First-principles data

ordered Na2Se0.25S0.75 in Pm-3m, No. 221 by DFT (PBEsol) → speed of sound (shear waves, polycrystal) 2.894 km/s, Debye temperature from elastic constants 333.7 K
Ti4CoIr3Sb4 in P-43m, No. 215 by PET-OMat-S (machine-learned potential) → speed of sound (shear waves, polycrystal) 2.465 km/s, Debye temperature from elastic constants 308.1 K
Mn3W in Fm-3m, No. 225 by SevenNet-0 (machine-learned potential) → speed of sound (shear waves, polycrystal) 1.679 km/s, Debye temperature from elastic constants 245.3 K
ordered Hf0.75Zr0.25O2 in P1, No. 1 by MACE-MPA-0 (machine-learned potential) → speed of sound (shear waves, polycrystal) 3.176 km/s, Debye temperature from elastic constants 463.2 K
luzonite Al0.25Ga0.75As in P-43m, No. 215 by DFT (PBEsol) → speed of sound (shear waves, polycrystal) 2.918 km/s, Debye temperature from elastic constants 339.5 K
Ge3C in P-4m2, No. 115 by GFN1-xTB (tight binding) → speed of sound (shear waves, polycrystal) 2.993 km/s, Debye temperature from elastic constants 377.3 K
Pt2Co3Ni3 in C2/m, No. 12 by MACE-MPA-0 (machine-learned potential) → speed of sound (shear waves, polycrystal) 2.964 km/s, Debye temperature from elastic constants 425.2 K
MgZnHfSnO6 in R3, No. 146 by DFT (PBEsol) → speed of sound (shear waves, polycrystal) 3.452 km/s, Debye temperature from elastic constants 510.9 K
Ba6SiGeO10 in I-42m, No. 121 by MACE-MPA-0 (machine-learned potential) → speed of sound (shear waves, polycrystal) 2.466 km/s, Debye temperature from elastic constants 313.6 K
ZrTaVSi6 in P2, No. 3 by MACE-MPA-0 (machine-learned potential) → speed of sound (shear waves, polycrystal) 4.431 km/s, Debye temperature from elastic constants 599.0 K
Hg3BiSbS2Cl8 in Cm, No. 8 by SevenNet-l3i5+D3(BJ) (machine-learned potential) → speed of sound (shear waves, polycrystal) 1.330 km/s, Debye temperature from elastic constants 149.2 K
Fe2Sc3InS8 in R-3m, No. 166 by MACE-MPA-0 (machine-learned potential) → speed of sound (shear waves, polycrystal) 2.553 km/s, Debye temperature from elastic constants 310.4 K
Co3Ru in Pm-3m by PET-OMat-S (machine-learned potential) → speed of sound (shear waves, polycrystal) 3.265 km/s, Debye temperature from elastic constants 472.2 K
Hf2Zr2NbC3N2 in Imm2 by PET-MAD-S 1.6 (machine-learned potential) → speed of sound (shear waves, polycrystal) 4.103 km/s, Debye temperature from elastic constants 587.9 K
MgCd2TeS2 in Cc, No. 9 by PET-MAD-S 1.6 (machine-learned potential) → speed of sound (shear waves, polycrystal) 1.930 km/s, Debye temperature from elastic constants 214.4 K
SnGeSi4O12 in C2, No. 5 by rigid-ion Morse (force field) → speed of sound (shear waves, polycrystal) 2.704 km/s, Debye temperature from elastic constants 366.0 K
Cd8Zn3HgS2Se10 in P1, No. 1 by Stillinger-Weber (force field) → speed of sound (shear waves, polycrystal) 2.340 km/s, Debye temperature from elastic constants 261.9 K
TiSn2Si3O12 in P2, No. 3 by rigid-ion Morse (force field) → speed of sound (shear waves, polycrystal) 2.123 km/s, Debye temperature from elastic constants 272.5 K
FeCo8Se3S5 in I4mm by PET-OMat-S (machine-learned potential) → speed of sound (shear waves, polycrystal) 2.711 km/s, Debye temperature from elastic constants 368.4 K
Sc6In2GaN9 in P-31m by PET-OMat-S+D3(BJ) (machine-learned potential) → speed of sound (shear waves, polycrystal) 4.593 km/s, Debye temperature from elastic constants 674.9 K
Al5P3As2 in R3m by DFT (PBE) → speed of sound (shear waves, polycrystal) 3.922 km/s, Debye temperature from elastic constants 463.8 K
ordered Hf0.75Zr0.25 in Imm2, No. 44 by PET-OMAD-S (machine-learned potential) → speed of sound (shear waves, polycrystal) 1.882 km/s, Debye temperature from elastic constants 223.9 K
AlIn4Ga3N8 in P-4, No. 81 by MACE-MPA-0 (machine-learned potential) → speed of sound (shear waves, polycrystal) 3.197 km/s, Debye temperature from elastic constants 445.7 K
Pd3Pt3Si2Ge in Pm, No. 6 by PET-OMat-S (machine-learned potential) → speed of sound (shear waves, polycrystal) 2.002 km/s, Debye temperature from elastic constants 272.5 K
NaLiSi4N6 in Cm, No. 8 by PET-MAD-S 1.6 (machine-learned potential) → speed of sound (shear waves, polycrystal) 6.290 km/s, Debye temperature from elastic constants 956.0 K
Ag2CuNiAu4Sn4 in C2/m by PET-OMat-S (machine-learned potential) → speed of sound (shear waves, polycrystal) 1.269 km/s, Debye temperature from elastic constants 157.8 K
HfZr5C2N4 in Pm, No. 6 by PET-OMat-S (machine-learned potential) → speed of sound (shear waves, polycrystal) 4.281 km/s, Debye temperature from elastic constants 611.0 K
CdZnAl3GaO8 in R3m, No. 160 by MACE-MPA-0 (machine-learned potential) → speed of sound (shear waves, polycrystal) 3.735 km/s, Debye temperature from elastic constants 567.4 K
V4Fe4BiSb3 in P-43m, No. 215 by r2SCAN meta-GGA → speed of sound (shear waves, polycrystal) 2.624 km/s, Debye temperature from elastic constants 347.2 K
RbKTc2O8 in I-4, No. 82 by DFT (PBEsol) → speed of sound (shear waves, polycrystal) 1.700 km/s, Debye temperature from elastic constants 216.8 K
HfNb2Zr3Zn6 in Cmm2, No. 35 by SevenNet-0 (machine-learned potential) → speed of sound (shear waves, polycrystal) 1.231 km/s, Debye temperature from elastic constants 158.5 K
Mg3ZnSe3Te in P1, No. 1 by PET-OMat-S+D3(BJ) (machine-learned potential) → speed of sound (shear waves, polycrystal) 1.979 km/s, Debye temperature from elastic constants 221.9 K